| compound | space group | case | theory | remark | highest-frequency Γ mode without LO–TO splitting [cm^-1] |
|---|---|---|---|---|---|
| MnIr₂ | Cmmm | +3.6% axial strain in the [010] direction | PBEsol | without LO-TO splitting | 249 |